Within RPA@r2SCAN, LiAgO (F-43m) is found to have an enthalpy of mixing ΔH_mix from the Fm-3m end members Li2O and Ag2O of 224.8 meV atom⁻¹.